Formula & System & Functional & Remark & ΔE$_{ads}$ for the molecularly adsorbed state (negative = stable) [eV] \\
\hline
amorphous SiO$_{2}$ with 4.1 OH per 100 Å² of surface & trichloro(cyclopentadienyl)hafnium adsorbed, 1.45 nm² cell & r2SCAN+rVV10 & not checked against measurements; one patch of a glass that a learned potential made; the slab has a lower form & -1.14 \\
bare ruthenium(0001) & MoCl5 adsorbed on a full inhibitor layer of bis(dimethylamino)dimethylsilane (bound by SiMe2(NMe2)2 → SiC6H17N2* + ½ H2; 1.9 per nm²), less one molecule per cell,, 1.57 nm² cell & rev-vdW-DF2//r2SCAN+rVV10 & not checked against measurements & -5.36 \\
amorphous Si$_{3}$N$_{4}$ surface with 4.3 NH$_{2}$ nm⁻² and 4.3 NH nm⁻² & tetrakis(dimethylamido)hafnium adsorbed on a full inhibitor layer of acetic acid (bound by AcOH + NH2* → C2H3O2* + NH3; 4.3 per nm²), 1.16 nm² cell & ωB97M-V//r2SCAN+rVV10 & not checked against measurements; one patch of a glass that a learned potential made; the slab has a lower form & -0.98 \\
amorphous Al$_{2}$O$_{3}$ with 7.2 OH per 100 Å² of surface & Mo(CO)6 adsorbed on a full inhibitor layer of methanesulfonic acid (bound by MeSO3H + OH* → CH3SO3* + H2O; 3.6 per nm²), less one molecule per cell,, 1.11 nm² cell & HSE06-D3(BJ)//r2SCAN+rVV10 & not checked against measurements; one patch of a glass that a learned potential made; the slab has a lower form & -0.76 \\